At the r2SCAN+rVV10 level, CuZn2FeTe4 (I-42m, no. 121) shows a formation energy of -0.26 eV per atom.
At the DFT-r2SCAN level, FePdPt (C2/m, no. 12) shows a shear modulus of 72 GPa and a Young's modulus of 194 GPa.
At the DFT-r2SCAN level, Rh2SbTe6 (R-3) shows a formation energy of -0.34 eV per atom.
According to r2SCAN+rVV10, Ru2Ag3As5 (Cmc21, no. 36) has a volume of 17.6 Å³ per atom.
According to DFT-r2SCAN, elpasolite Rb2NaAlF6 has a formation energy of -3.46 eV per atom.
According to r2SCAN+rVV10, WRh3As5 (P21/m, no. 11) has a density of 9.55 g/cm³, an energy above competing phases of 102 meV/atom, a cohesive energy of 4.98 eV/atom and a states at Fermi level of 0.35 per eV per atom.
According to DFT-r2SCAN, CaBi2TeSe3 (P3m1, no. 156) has a volume of 30.5 Å³ per atom.
According to PBEsol+DMFT at 600 K with a fixed double counting, paramagnetic, Hf2FeC2 (I4/mmm) (double counting: fixed, bands: pbesol, kelvin: 600) has a paramagnet's gap by DMFT of 0.0 eV, a paramagnet's largest lasting local moment along one axis by DMFT of 1.93 μB and a largest instantaneous local moment along one axis by DMFT of 2.38 μB.
At the r2SCAN+rVV10 level, Au2SbI (P-1, no. 2) shows a magnetic moment of 0.00 μB per atom.
According to DFT-r2SCAN, Zn2O (P21) has a formation energy of -1.06 eV per atom.
At the DFT-r2SCAN level, Sr2Cu2O5 (Pbam) shows a magnetic moment of 0.00 μB per atom.
According to constrained RPA (on r2SCAN's bands without spin), VO2 (Pca21, no. 29) (bands: r2scan) has a repulsion U in the frontier d bands by constrained RPA of 3.0 eV, a Hund's coupling J in the frontier d bands by constrained RPA of 0.41 eV, a ratio U/W of the frontier d bands by constrained RPA of 1.40 and a ratio of the cost of moving an electron between two ions to its orbitals' spread by hopping of 1.15.
At the G₀W₀@r2SCAN level, CaB2O4 (P21, no. 4) (start: r²SCAN) shows a least direct gap by G0W0 from r2SCAN of 9.90 eV and an excess of the least direct gap over the band gap by G0W0 from r2SCAN of 0.06 eV.
At the DFT-r2SCAN level, NaTcO(AsO4) (Pnma, no. 62) shows a calculated band gap of 1.44 eV.
At the DFT-r2SCAN level, WB6 (Pmm2, no. 25) shows a density of 7.05 g/cm³, an energy above competing phases of 123 meV/atom, a cohesive energy of 6.50 eV/atom and a states at Fermi level of 0.14 per eV per atom.
According to r2SCAN+DMFT at 600 K, Ti3O5 (Cmc21, no. 36) (double counting: following, bands: r2scan, kelvin: 600) has a share of one kind of magnetic ion in the states at the poorer edge of the gap by DMFT of 73 %.
At the PBEsol+DMFT at 600 K, paramagnetic level, Cu4O3(O2) (C2/c, no. 15) (double counting: following, bands: pbesol, kelvin: 600) shows a paramagnet's largest lasting local moment along one axis by DMFT of 0.86 μB and a largest instantaneous local moment along one axis by DMFT of 0.94 μB.
At the DFT-r2SCAN level, NiSbAs (Pbca) shows a bulk modulus of 110 GPa.
According to DFT-r2SCAN, CoPd11Si4 (Pm) has a magnetic moment of 0.00 μB per atom.
According to r2SCAN+rVV10, AgCuFeAlTe4 (Pmm2) has a density of 5.66 g/cm³, an energy above competing phases of 59 meV/atom and a cohesive energy of 3.44 eV/atom.
At the DFT-r2SCAN level, ZrOS (P-62m) shows a density of 5.66 g/cm³, an energy above competing phases of 388 meV/atom and a cohesive energy of 6.24 eV/atom. In experiments on ZrOS (cubic, P213), the density is 4.87 g/cm³.
According to r2SCAN+rVV10, NbNi3Se5 (P21/m, no. 11) has a volume of 17.9 Å³ per atom.
At the DFT-r2SCAN level, ZnScGaZrN4 (R3m, no. 160) shows a volume of 11.8 Å³ per atom.
According to r2SCAN+rVV10, NaIn3Al4Se8 (P1, no. 1) has a density of 4.56 g/cm³, an energy above competing phases of 42 meV/atom and a cohesive energy of 3.74 eV/atom.